crystal	case	theory	remark	result
gas-phase abstraction reaction of SiCl(CH3)3 with SiH3 to give Si(CH3)3 and SiH3Cl	-	CCSD(T)//ωB97X-D3(BJ)	-	H(products) − H(reactants) at 298 K 39.3 kJ mol⁻¹
oxidative addition reaction RuCl2(CO)2 + Si2H6 → Ru(SiH3)2Cl2(CO)2 in the gas phase	-	PW6B95-D3(BJ)//ωB97X-D3(BJ)	the same calculation in ωB97M-V missed its lab check on transition metals' reaction enthalpies; a species has a lower, rearranged form; the path may end in a higher isomer of the product; a species is a high-lying triplet, not what would really form	H(products) − H(reactants) at 298 K 25.3 kJ mol⁻¹
reaction WBr5(g) + SiH4(g) → W(SiH3)Br4(g) + HBr(g)	-	ωB97M-V//ωB97X-D3(BJ)	not checked against measurements; strong spin-orbit coupling is left out	H(products) − H(reactants) at 298 K 60.2 kJ mol⁻¹; reaction free energy ΔG at 100 °C and 1 bar 55.6 kJ mol⁻¹; reaction free energy ΔG at 200 °C and 1 bar 54.5 kJ mol⁻¹; reaction free energy ΔG at 300 °C and 1 bar 53.4 kJ mol⁻¹; reaction free energy ΔG at 400 °C and 1 bar 52.2 kJ mol⁻¹
the gas-phase reaction Ir(MeCp)(chd) + H2 → IrH(chd) + MeCpH	chd: 1,3-cyclohexadiene	PBE0-D3(BJ)	not checked against measurements	molar enthalpy of reaction, Δ_rH_m, at 298 K 244.8 kJ mol⁻¹; reaction entropy at a temperature of 298 K and a pressure of 1 bar 79 J/(mol K)
gas-phase reaction TaBr5 → TaBr4 + Br	-	r2SCAN-D4//PBE0-D3(BJ)	not checked against measurements	298 K enthalpy of reaction 284.0 kJ mol⁻¹
gas-phase reaction Ir(EtCp)(CO)2 → Ir(EtCp)(CO) + CO	-	PBE0-D3(BJ)	not checked against measurements; a ground state's spin is unsure	298 K enthalpy of reaction 297.4 kJ mol⁻¹; entropy change on reaction at a temperature of 298 K and a pressure of 1 bar 171 J/(mol K)
the gas-phase ligand exchange MoCl4 + SiH3N(CH3)2 → Mo(N(CH3)2)Cl3 + SiH3Cl	-	PBE0-D3(BJ)//ωB97X-D3(BJ)	not checked against measurements	H(products) − H(reactants) at 298 K -31.5 kJ mol⁻¹
gas-phase abstraction reaction of MoCl5 with SiCl3 to give MoCl4 and SiCl4	-	PW6B95-D3(BJ)//ωB97X-D3(BJ)	the same calculation in ωB97M-V missed its lab check on transition metals' reaction enthalpies	H(products) − H(reactants) at 298 K -270.0 kJ mol⁻¹
gas-phase reaction Hf(NHtBu)(OMe)3 → Hf(NH2)(OMe)3 + Me2C=CH2	-	CCSD(T)//PBE0-D3(BJ)	not checked against measurements	molar enthalpy of reaction, Δ_rH_m, at 298 K 70.7 kJ mol⁻¹
gas-phase reaction Hf(OMe)4 + H2O → Hf(OH)(OMe)3 + MeOH	-	ωB97M(2)//PBE0-D3(BJ)	not checked against measurements	molar enthalpy of reaction, Δ_rH_m, at 298 K 10.0 kJ mol⁻¹
oxidative addition reaction RhCl(CO)2 + CH4 → RhH(CH3)Cl(CO)2 in the gas phase	-	PW6B95-D3(BJ)//ωB97X-D3(BJ)	the same calculation in ωB97M-V missed its lab check on transition metals' reaction enthalpies	H(products) − H(reactants) at 298 K 61.9 kJ mol⁻¹
gas-phase abstraction reaction of RhCl(CO)2 with SiH3 to give Rh(CO)2 and SiH3Cl	-	CCSD(T)//ωB97X-D3(BJ)	the same calculation in ωB97M-V missed its lab check on transition metals' reaction enthalpies	H(products) − H(reactants) at 298 K -75.7 kJ mol⁻¹
gas-phase reaction ScF3 + NH3 → ScF2(NH2) + HF	-	CCSD(T)//PBE0-D3(BJ)	not checked against measurements	molar enthalpy of reaction, Δ_rH_m, at 298 K 110.3 kJ mol⁻¹
the gas-phase reaction Ru(cod)(CO)3 → Ru(cod)(CO)2 + CO	cod: 1,5-cyclooctadiene	CCSD(T)//PBE0-D3(BJ)	the same calculation in ωB97M-V missed its lab check	298 K enthalpy of reaction 133.0 kJ mol⁻¹
the gas-phase protolysis Zn(C2H5)2 + CH3CH(CH3)OH → Zn(CH3CH(CH3)O)(C2H5) + C2H6	-	PBE0-D3(BJ)//ωB97X-D3(BJ)	-	H(products) − H(reactants) at 298 K -75.0 kJ mol⁻¹
gas-phase reaction SiCl(CH3)3 + cyclo[OSiH2OSiH2OSiH2] → Si(CH3)3(OSiH2OSiH2OSiH2Cl)	second reactant: a molecular model of a siloxane ring of three Si; surface modeled: silica	PW6B95-D3(BJ)//ωB97X-D3(BJ)	not checked against measurements	H(products) − H(reactants) at 298 K -23.4 kJ mol⁻¹
gas-phase reaction Si(NEtMe)4 + NH3 → Si(NH2)(NEtMe)3 + HNEtMe	-	PBE0-D3(BJ)	not checked against measurements	molar enthalpy of reaction, Δ_rH_m, at 298 K 7.4 kJ mol⁻¹; reaction entropy at a temperature of 298 K and a pressure of 1 bar 45 J/(mol K)
gas-phase reaction SiH3I → SiHI + H2	-	ωB97M-V//PBE0-D3(BJ)	not checked against measurements	298 K enthalpy of reaction 184.9 kJ mol⁻¹
gas-phase ligand exchange Ru(CH3)Cp(CO)2 + AlH3 → RuHCp(CO)2 + AlH2(CH3)	-	PBE0-D3(BJ)//ωB97X-D3(BJ)	not checked against measurements	H(products) − H(reactants) at 298 K -74.1 kJ mol⁻¹
the gas-phase reaction Al(CH3CH(CH2)CH3)2(hfac) → Al(CH3CH(CH2)CH3)(hfac)(CH3) + CH3CHCH2	hfac: hexafluoroacetylacetonate	RPBE//PBE0-D3(BJ)	not checked against measurements	298 K enthalpy of reaction 26.8 kJ mol⁻¹
the gas-phase reaction Fe(iPr-amd)3 + H2O → Fe(OH)(iPr-amd)2 + HiPr-amd	iPr-amd: N,N'-diisopropylacetamidinato	ωB97M-V//PBE0-D3(BJ)	not checked against measurements; a ground state's spin is unsure	molar enthalpy of reaction, Δ_rH_m, at 298 K 22.5 kJ mol⁻¹; ΔrG (298 K, 1 bar) -5 kJ mol⁻¹; ΔrG (500 K, 1 bar) -23 kJ mol⁻¹; ΔrG (700 K, 1 bar) -41 kJ mol⁻¹
gas-phase reaction Al(CH3CH(CH2)CH3)2Br → AlBr + CH3CH(CH3)CH2CH2CH(CH3)CH3	-	rev-vdW-DF2//PBE0-D3(BJ)	not checked against measurements	298 K enthalpy of reaction 76.4 kJ mol⁻¹
gas-phase reaction Al(N(CH3)2)2(acac) → Al(N(CH3)2)2 + acac	acac: acetylacetonate	ωB97M-V//PBE0-D3(BJ)	not checked against measurements	298 K enthalpy of reaction 572.7 kJ mol⁻¹
the gas-phase abstraction SiHCl3 + OH → SiCl3 + H2O	-	PBE0-D3(BJ)//ωB97X-D3(BJ)	-	H(products) − H(reactants) at 298 K -113.1 kJ mol⁻¹
formation of AlH(SiCl2CH3)(CH3) from AlH(CH3)2 and SiCl2 via gas-phase insertion	-	ωB97M-V//ωB97X-D3(BJ)	-	H(products) − H(reactants) at 298 K -139.3 kJ mol⁻¹; reaction free energy ΔG at 100 °C and 1 bar -80.0 kJ mol⁻¹; reaction free energy ΔG at 200 °C and 1 bar -63.5 kJ mol⁻¹; reaction free energy ΔG at 300 °C and 1 bar -47.1 kJ mol⁻¹; reaction free energy ΔG at 400 °C and 1 bar -30.7 kJ mol⁻¹
gas-phase reaction Zn(OMe)2 + NH3 → Zn(NH2)(OMe) + MeOH	-	ωB97M-V//PBE0-D3(BJ)	not checked against measurements	molar enthalpy of reaction, Δ_rH_m, at 298 K 8.6 kJ mol⁻¹; ΔrG (298 K, 1 bar) 4 kJ mol⁻¹; ΔrG (500 K, 1 bar) 0.0 kJ mol⁻¹; ΔrG (700 K, 1 bar) -5 kJ mol⁻¹
the gas-phase reaction MoCl4(thf)2 + H2 → MoHCl3(thf)2 + HCl	thf: tetrahydrofuran	ωB97M(2)//PBE0-D3(BJ)	not checked against measurements	molar enthalpy of reaction, Δ_rH_m, at 298 K 117.3 kJ mol⁻¹
the gas-phase reaction CH2CHCHCHCCH → CH2CHCCCCH + H2	-	optB88-vdW//PBE0-D3(BJ)	not checked against measurements	298 K enthalpy of reaction 153.8 kJ mol⁻¹
gas-phase reaction In(NMe2)3 + H2S → In(NMe2)2(SH) + HNMe2	-	ωB97M-V//PBE0-D3(BJ)	not checked against measurements	molar enthalpy of reaction, Δ_rH_m, at 298 K -88.8 kJ mol⁻¹; ΔrG (298 K, 1 bar) -99 kJ mol⁻¹; ΔrG (500 K, 1 bar) -107 kJ mol⁻¹; ΔrG (700 K, 1 bar) -114 kJ mol⁻¹
the gas-phase oxidative addition CoCp(CO) + SiH2Cl2 → CoH(SiHCl2)Cp(CO)	-	PBE0-D3(BJ)//ωB97X-D3(BJ)	the same calculation in ωB97M-V missed its lab check on transition metals' reaction enthalpies	H(products) − H(reactants) at 298 K -94.0 kJ mol⁻¹
gas-phase reaction PH3 → PH2 + H	-	RPBE//PBE0-D3(BJ)	-	298 K enthalpy of reaction 323.8 kJ mol⁻¹
bimolecular gas-phase exchange Rh(CH2CHCH2)3 + AlH3 → RhH(CH2CHCH2)2 + AlH2(CH2CHCH2)	-	PW6B95-D3(BJ)//ωB97X-D3(BJ)	not checked against measurements	H(products) − H(reactants) at 298 K -4.8 kJ mol⁻¹